Within r2SCAN meta-GGA, a neutral Ca vacancy in trigonal calcium magnesium zinc fluoride CaMgZnF<sub>6</sub> in P-31c (Ca-rich growth conditions) is found to have an energy of formation with atoms fixed at their unrelaxed positions of 15.26 eV and a change in total magnetic moment of 2 Bohr magnetons. A neutral Zn vacancy in rhombohedral ZnGa<sub>4</sub>As<sub>4</sub>S in R3m (Zn-rich growth conditions) was studied in r2SCAN meta-GGA, where its energy of formation with atoms fixed at their unrelaxed positions equals 2.69 eV. A neutral Gd vacancy in rhombohedral gadolinium yttrium oxide Gd<sub>3</sub>YO<sub>6</sub> in R-3 (Gd-rich growth conditions) was studied in r2SCAN meta-GGA, where its energy of formation with atoms fixed at their unrelaxed positions equals 15.11 eV and its change in total magnetic moment equals 6 Bohr magnetons. Within r2SCAN meta-GGA, a neutral P vacancy in Cu3PS4 in Pmn21 (P-rich) is found to have an energy of formation with atoms fixed at their unrelaxed positions of 4.06 eV. Within r2SCAN meta-GGA, a neutral O vacancy in rhombohedral YZnPO in R-3m (O-rich growth conditions) is found to have an energy of formation with atoms fixed at their unrelaxed positions of 6.67 eV and a change in total magnetic moment of 0.0 Bohr magnetons. A neutral Ni vacancy in tetragonal strontium nickel phosphide SrNi<sub>2</sub>P<sub>2</sub> in I4/mmm (Ni-rich growth conditions) was studied in r2SCAN meta-GGA, where its energy of formation with atoms fixed at their unrelaxed positions equals 1.46 eV and its change in total magnetic moment equals 0.0 Bohr magnetons. Within r2SCAN meta-GGA, a neutral Ni vacancy in cubic Ti-Ni compound Ti<sub>2</sub>Ni in Fd-3m (Ni-rich growth conditions) is found to have an energy of formation with atoms fixed at their unrelaxed positions of 2.45 eV. A neutral Al vacancy in hexagonal Ti-Au-Al compound TiAuAl in P6<sub>3</sub>/mmc (Al-rich growth conditions) was studied in r2SCAN meta-GGA, where its energy of formation with atoms fixed at their unrelaxed positions equals 2.36 eV and its change in total magnetic moment equals 0.4 Bohr magnetons. Within r2SCAN meta-GGA, a neutral Cu vacancy in orthorhombic strontium copper oxide Sr<sub>3</sub>Cu<sub>2</sub>O<sub>5</sub> in Immm (Cu-rich growth conditions) is found to have an energy of formation with atoms fixed at their unrelaxed positions of 3.23 eV and a change in total magnetic moment of 1 Bohr magnetons. A neutral O vacancy in rhombohedral lanthanum tungsten oxide La<sub>6</sub>WO<sub>12</sub> in R-3 (18f site at (0.04, 0.86, 0.89), O-rich conditions) was studied in r2SCAN meta-GGA, where its energy of formation with atoms fixed at their unrelaxed positions equals 6.54 eV and its change in total magnetic moment equals 0.0 Bohr magnetons. Within r2SCAN meta-GGA, a neutral O vacancy in hexagonal Sr<sub>3</sub>(BO<sub>3</sub>)P in P6<sub>3</sub>/mmc (O-rich growth conditions) is found to have an energy of formation with atoms fixed at their unrelaxed positions of 6.67 eV and a change in total magnetic moment of 0.0 Bohr magnetons. Within r2SCAN+rVV10, a neutral Na vacancy in orthorhombic potassium sodium aluminum phosphide K<sub>2</sub>NaAlP<sub>2</sub> in Ibam (Na-rich growth conditions) is found to have an energy of formation with atoms fixed at their unrelaxed positions of 1.95 eV. A neutral Al vacancy in cubic cobalt aluminum silicide Co<sub>3</sub>Al<sub>3</sub>Si<sub>4</sub> in Im-3m (Al-rich growth conditions) was studied in r2SCAN meta-GGA, where its energy of formation with atoms fixed at their unrelaxed positions equals 2.58 eV and its change in total magnetic moment equals 0.0 Bohr magnetons. A neutral Ni vacancy in half-Heusler MgNiBi (Ni-rich growth conditions) was studied in r2SCAN meta-GGA, where its energy of formation with atoms fixed at their unrelaxed positions equals 0.12 eV and its change in total magnetic moment equals 0.0 Bohr magnetons. Within r2SCAN+rVV10, a neutral O vacancy in orthorhombic copper vanadium oxide CuVO<sub>4</sub> in Imma (O-rich chemical potentials, position 8i, (x, y, z) = (0.24, 0.25, 0.58)) is found to have an energy of formation with atoms fixed at their unrelaxed positions of 3.24 eV and a change in total magnetic moment of 2 Bohr magnetons. Within r2SCAN meta-GGA, a neutral Sc vacancy in tetragonal Sc<sub>2</sub>Rh<sub>5</sub>SiB<sub>2</sub> in P4/mbm (Sc-rich growth conditions) is found to have an energy of formation with atoms fixed at their unrelaxed positions of 3.78 eV and a change in total magnetic moment of 0.0 Bohr magnetons.